* V₃GaZn₂O₁₁ in P1̄: r²SCAN formation enthalpy -2.27 eV atom⁻¹
* Ga₂₄Ge₅SiO₄₈ in P2/m: r2SCANh formation enthalpy -2.08 eV atom⁻¹
* CaCs₄F₆ in R3̄c: r2SCAN+rVV10 formation enthalpy -3.30 eV atom⁻¹
* Au₂Sr in Imma: DFT-LDA formation enthalpy -0.72 eV atom⁻¹